Simulation summary

tetragonal GaLu5Te4 (No. 87) was studied in r²SCAN, where its shear modulus equals 38 GPa and its Young's modulus equals 95 GPa.

Within r²SCAN, hexagonal RhB (No. 187) is found to have a shear modulus of 63 GPa and a Young's modulus of 177 GPa.

cubic Bi15RuPr32Sb15Te (No. 221) was studied in r²SCAN+rVV10, where its shear modulus equals 34 GPa and its Young's modulus equals 86 GPa.

Within r²SCAN+rVV10, Ag2CuNbTe4 (P-42m) is found to have a shear modulus of 15 GPa and a Young's modulus of 37 GPa.

Within GGA-PBEsol, cubic Ga6Sr4O13 (No. 217) is found to have a shear modulus of 21 GPa and a Young's modulus of 58 GPa.

monoclinic LaLiO2 (No. 14) was studied in GGA-PBEsol, where its shear modulus equals 52 GPa and its Young's modulus equals 134 GPa.

Within r²SCAN+rVV10, NiPdP4 (P-1) is found to have a shear modulus of 71 GPa and a Young's modulus of 179 GPa.

Within r²SCAN+rVV10, orthorhombic La3NTe3 (No. 62) is found to have a shear modulus of 23 GPa and a Young's modulus of 60 GPa.

CsTi3O6 (Immm) was studied in r²SCAN+rVV10, where its shear modulus equals 35 GPa and its Young's modulus equals 91 GPa.

tetragonal Al3Zr11CsSb2 (No. 123) was studied in r²SCAN, where its shear modulus equals 30 GPa and its Young's modulus equals 77 GPa.

Within r²SCAN, CdHf2Zr2N3 (P63/mmc) is found to have a shear modulus of 102 GPa and a Young's modulus of 258 GPa.

Pb2InTe2Br (Immm) was studied in r²SCAN+rVV10, where its shear modulus equals 15 GPa and its Young's modulus equals 39 GPa.

Sc2Th5S8 (Immm) was studied in r²SCAN, where its shear modulus equals 46 GPa and its Young's modulus equals 120 GPa.

Within r²SCAN, cubic OsTi2Hf (No. 225) is found to have a shear modulus of 42 GPa and a Young's modulus of 115 GPa.

orthorhombic Ti5ScN4 (No. 70) was studied in GGA-PBEsol, where its shear modulus equals 139 GPa and its Young's modulus equals 338 GPa.

ZrVZn4 (F-43m) was studied in r²SCAN, where its shear modulus equals 70 GPa and its Young's modulus equals 175 GPa.